Simulation summary

compound  symmetry  functional  remark  result
ScHf3Ru4  Pmmm  r2SCAN  -  elastic stiffness constant C44 139 GPa; elastic stiffness constant C55 82.5 GPa; elastic stiffness constant C66 81.7 GPa
Ca-Mg compound Ca3Mg5  #65  r2SCAN  -  elastic stiffness constant C11 34.3 GPa; elastic stiffness constant C12 25.8 GPa; elastic stiffness constant C13 25.1 GPa; elastic stiffness constant C22 56.1 GPa; elastic stiffness constant C23 1.5 GPa; elastic stiffness constant C33 59.8 GPa
Pd-Cu-In compound Pd2CuIn  #225  r2SCAN  elastically unstable  elastic stiffness constant C11 141 GPa; elastic stiffness constant C12 160 GPa; elastic stiffness constant C44 75.2 GPa
RuO2 (ruthenium oxide)  #12  r2SCAN  -  elastic stiffness constant C11 284 GPa; elastic stiffness constant C12 156 GPa; elastic stiffness constant C13 154 GPa; elastic stiffness constant C22 449 GPa; elastic stiffness constant C23 129 GPa; elastic stiffness constant C33 175 GPa
CaGeSiO5  C2/c  r2SCAN  -  elastic stiffness constant C46 31.7 GPa
AsBi2S2  #12  r²SCAN+rVV10  -  elastic stiffness constant C46 2.7 GPa
Mg-Ga compound MgGa2  #194  r2SCAN  -  elastic stiffness constant C11 90.6 GPa; elastic stiffness constant C12 82.3 GPa; elastic stiffness constant C13 30.1 GPa; elastic stiffness constant C33 94.8 GPa; elastic stiffness constant C44 34.7 GPa
Sr2MoO5 (strontium molybdenum oxide)  #1  r2SCAN  -  elastic stiffness constant C44 32.1 GPa; elastic stiffness constant C55 27.3 GPa; elastic stiffness constant C66 51.5 GPa; elastic stiffness constant C14 0.0 GPa; elastic stiffness constant C15 0.7 GPa; elastic stiffness constant C16 1.1 GPa